Simulation summary

## rhombohedral SrSn2As2 (space group R-3m)
DFT (PBE) results
E_f: -0.55 eV/atom

## LuCuS2 (space group P21/c)
r2SCAN meta-GGA results
E_f: -1.51 eV/atom

## monoclinic ZrMoI2Cl5 (space group Pc)
r2SCAN+U results
E_f: -1.47 eV/atom

## monoclinic cobalt oxyhydroxide (CoO(OH)) (space group P21/c)
r2SCAN+rVV10 results
E_f: -1.29 eV/atom

## C14 TiZn2 (space group P63/mmc)
r2SCAN meta-GGA results
E_f: -0.29 eV/atom

## Rb2ZrF6 (space group P-3m1)
r2SCAN0 results
E_f: -3.76 eV/atom

## orthorhombic Fe3GaO6 (space group Pna21)
r2SCAN+U results
E_f: -1.81 eV/atom

## RbBiTe2 (space group R-3m)
r2SCAN meta-GGA results
E_f: -0.73 eV/atom